Au4Ta (I4/mmm); PBEsol (remark: doubtful: it relaxed to a cell whose proportions differ from the given one's by over 8%); mean atomic volume 17.0 Å^3/atom
C4Cr6HfN4Ti (P-1); HSEsol; mean atomic volume 8.6 Å^3/atom
Ga5InSSe5 (Cm); r2SCAN+D3(BJ); mean atomic volume 24.8 Å^3/atom
Se3TeZr4 (Pmm2); r2SCAN; mean atomic volume 21.1 Å^3/atom
Co3RhY2 (R-3m); r2SCAN (remark: not the ground state; doubtful); mean atomic volume 16.2 Å^3/atom
BiCa2F (P2_1/c); PBEsol; mean atomic volume 25.7 Å^3/atom
InGa5Al4P6Sb4 (Cm); SG4; mean atomic volume 23.9 Å^3/atom
Cd3PbSe4 (Cm); PET-MAD-S 1.6 (machine-learned potential); mean atomic volume 29.4 Å^3/atom
IrMoTi3 (Cmcm); r2SCAN; mean atomic volume 15.5 Å^3/atom
Ga2YZn2 (P4/nmm); SevenNet-0 (machine-learned potential); mean atomic volume 18.6 Å^3/atom
Ga5Sr (P6/mmm); PBEsol; mean atomic volume 20.3 Å^3/atom
Al5Ni2RhRu2 (P4mm); r2SCAN; mean atomic volume 12.7 Å^3/atom
CoRh4 (I4/m); PET-OMat-S (machine-learned potential); mean atomic volume 13.5 Å^3/atom
A15 AlNb3; PET-OMat-S (machine-learned potential); mean atomic volume 17.7 Å^3/atom
BaPdSn3 (I4mm); PBEsol; mean atomic volume 26.4 Å^3/atom
NiAs-type IrSb; r2SCAN; mean atomic volume 19.5 Å^3/atom
HfZr2Fe6Al3 (Immm); MACE-MPA-0 (machine-learned potential); mean atomic volume 14.0 Å^3/atom
HgMg2Te5Zn2 (Imm2); HSE06; mean atomic volume 32.1 Å^3/atom
NiPd2V4 (Cmmm); HISS+SOC; mean atomic volume 13.5 Å^3/atom
Ag4Br4S3Sr4Te (I4mm); HSE06; mean atomic volume 26.1 Å^3/atom
Cd2S4SeZn3 (P1); PBEsol; mean atomic volume 21.8 Å^3/atom
Cd2Zn4S2TeSe3 (Cm); HSE06; mean atomic volume 24.8 Å^3/atom
VAgAl2 (P4/mmm); PBEsol; mean atomic volume 14.9 Å^3/atom
Co4Ni5 (I4/mmm); r2SCAN; mean atomic volume 10.6 Å^3/atom